r²SCAN gives the GaN/a-Si0.6Hf0.4O2 interface (remark: a learned potential made the glass) an insulator density of 4.301 g/cm³ and an insulator's optical permittivity of 2.578.

r²SCAN gives the single-layer WS2/a-Be0.5Zr0.5O1.09N0.27 interface (remark: a learned potential made the glass; this method failed its lab check) an insulator density of 4.488 g/cm³ and an insulator's optical permittivity of 4.505.

r²SCAN predicts that the 4H-SiC/a-Be0.6Ga0.4O1.2 interface (remark: a learned potential made the glass) has an insulator density of 3.628 g/cm³ and an insulator's optical permittivity of 2.887.

r²SCAN predicts that amorphous Si0.9Al0.1O1.19N0.51 on GaN (remark: a learned potential made the glass) has an insulator density of 2.425 g/cm³ and an insulator's optical permittivity of 2.589.

r²SCAN predicts that the 4H-SiC/a-Zn0.6Mg0.4O interface (remark: a learned potential made the glass) has an insulator density of 4.314 g/cm³ and an insulator's optical permittivity of 3.550.

r²SCAN gives the Si/a-Sn0.6Zn0.4O1.6 interface (remark: a learned potential made the glass; this method failed its lab check) an insulator density of 5.931 g/cm³ and an insulator's optical permittivity of 4.108.

r²SCAN predicts that the SiGe/a-Ta0.9Al0.1O2.4 interface (remark: a learned potential made the glass; this method failed its lab check) has an insulator density of 6.533 g/cm³ and an insulator's optical permittivity of 3.785.

r²SCAN gives amorphous Ta0.9La0.1O2.4 on 4H-SiC (remark: a learned potential made the glass) an insulator density of 7.070 g/cm³ and an insulator's optical permittivity of 4.065.

r²SCAN gives the 4H-SiC/a-P2Ti2O9 interface (remark: a learned potential made the glass) an insulator density of 2.395 g/cm³ and an insulator's optical permittivity of 2.938.

r²SCAN predicts that the GaN/a-Zr0.9Ta0.1O2.05 interface (remark: a learned potential made the glass) has an insulator density of 5.495 g/cm³ and an insulator's optical permittivity of 4.392.

r²SCAN gives the 4H-SiC/a-P0.7Ti0.3O2.35 interface (remark: a learned potential made the glass) an insulator density of 2.328 g/cm³ and an insulator's optical permittivity of 2.653.

r²SCAN predicts that amorphous Si0.7Hf0.3O1.71N0.19 on GaN (remark: a learned potential made the glass) has an insulator density of 3.913 g/cm³ and an insulator's optical permittivity of 2.648.

r²SCAN gives the single-layer MoS2/a-Zn0.9Ti0.1O1.1 interface (remark: a learned potential made the glass; this method failed its lab check) an insulator density of 5.171 g/cm³ and an insulator's optical permittivity of 4.192.

r²SCAN gives the 4H-SiC/a-B0.6Zn0.4O1.3 interface (remark: a learned potential made the glass) an insulator density of 3.175 g/cm³ and an insulator's optical permittivity of 2.604.

r²SCAN predicts that the GaN/a-Al0.5Ti0.5O1.27N0.32 interface (remark: a learned potential made the glass) has an insulator density of 3.287 g/cm³ and an insulator's optical permittivity of 4.263.

r²SCAN predicts that the Ge/a-BO1.09N0.27 interface (remark: a learned potential made the glass; this method failed its lab check) has an insulator density of 1.680 g/cm³ and an insulator's optical permittivity of 2.234.

r²SCAN gives the GaN/a-Nb2Ti2O9 interface (remark: a learned potential made the glass) an insulator density of 3.200 g/cm³ and an insulator's optical permittivity of 3.854.

r²SCAN gives the single-layer MoS2/a-Hf0.6Ti0.4O1.45N0.36 interface (remark: a learned potential made the glass; this method failed its lab check) an insulator density of 7.162 g/cm³ and an insulator's optical permittivity of 5.136.

r²SCAN gives the InP/a-Si0.9Al0.1O1.67N0.19 interface (remark: a learned potential made the glass; this method failed its lab check) an insulator density of 2.316 g/cm³ and an insulator's optical permittivity of 2.297.

r²SCAN predicts that amorphous Al0.5Sn0.5O1.07N0.46 on Si (remark: a learned potential made the glass; this method failed its lab check) has an insulator density of 4.866 g/cm³.

r²SCAN gives the GaN/a-La0.6Zr0.4O1.46N0.16 interface (remark: a learned potential made the glass) an insulator density of 5.713 g/cm³ and an insulator's optical permittivity of 4.501.

r²SCAN gives the GaN/a-Ti0.6Al0.4O1.8 interface (remark: a learned potential made the glass) an insulator density of 3.137 g/cm³ and an insulator's optical permittivity of 3.793.

r²SCAN predicts that the 4H-SiC/a-Be0.6Ti0.4O1.4 interface (remark: a learned potential made the glass) has an insulator density of 2.994 g/cm³ and an insulator's optical permittivity of 3.833.

r²SCAN predicts that the SiGe/a-Si0.6Ca0.4O1.16N0.29 interface (remark: a learned potential made the glass; this method failed its lab check) has an insulator density of 2.598 g/cm³ and an insulator's optical permittivity of 2.709.